Simulation summary

formula  system  functional  remark  shortest Si-Si bond distance [Å]  largest bond length d(Si–Si) [Å]  Si–Al bond length to the adsorbate [Å]
clean silicon (111) surface with its 2×2 adatom–rest-atom reconstruction  surface Si atom (bonded to 3 Si, and to Al of the adsorbate; 1.0 Å below the adsorbate-free surface's top heavy atom; one of 2 alike) beside reacted AlMe3 (split into C2H6Al (on Si) and CH3 (on Si)), coverage 0.65 per nm²  r2SCAN+rVV10  the real surface's full reconstruction is left out; other products may be lower  2.36  2.43  2.60